* IrRu2 (Immm): r²SCAN density 15.88 g/cm³, mean distance to the nearest neighbour 2.676 Å, lattice constant a 2.689 Å, lattice constant b 3.801 Å, lattice constant c 8.072 Å, mean distance from the Ru site to its 12 nearest neighbours 2.688 Å